SevenNet-0 (machine-learned potential) gives LaCo3B4O12 in R32 a volume of 10.4 Å³/atom.
HSE06@PBE predicts that Mg3Y2Sb4 in P-43m has a computed band gap of 1.64 eV.
PBE gives L12 Fe3Pt in Pm-3m (+2% biaxial strain in the (001) plane) a lowest optical phonon at the zone centre (negative if imaginary) of 124.8 cm⁻¹.
PBEsol predicts that tetragonal LaYAl2O6 in No. 123 (remark: doubtful) has a hole mass (harmonic mean over directions) of 0.832 m_e.
PBE gives orthorhombic ZrNbAg2 in No. 38 a density of states within about 0.2 eV of the Fermi level of 0.998 states/eV per atom and a mean Fermi velocity of 2.975 10⁵ m/s.
PBEsol gives copper a bulk modulus of 173 GPa. In experiments on it, the bulk modulus is 137 GPa (fcc).
PET-OMat-S (machine-learned potential) predicts that orthorhombic ZrVSiGe in No. 25 has a volume of 16.5 Å³/atom.
SevenNet-0+D3(BJ) (machine-learned potential) gives trigonal Ga4TeSe3 in No. 156 an elastic constant C44 of 8.58 GPa and a Poisson's ratio (Hill average) of 0.285.
PBEsol gives orthorhombic HfWSiC in No. 47 a density of states within about 0.2 eV of the Fermi level of 0.558 states/eV per atom.
r²SCAN gives monoclinic In4HfGeSi2O14 in No. 8 a lattice constant a of 10.79 Å, a lattice constant b of 8.834 Å, a lattice constant c of 6.613 Å, a density of 5.759 g/cm³, a mean distance to the nearest neighbour of 1.793 Å and a β of the conventional cell of 115.0 °.
HSE06@PBE predicts that trigonal AlB2N2P in No. 156 has a computed band gap of 1.67 eV.
PBE gives a sheet of Ti3SnS8 a work function of 6.16 eV.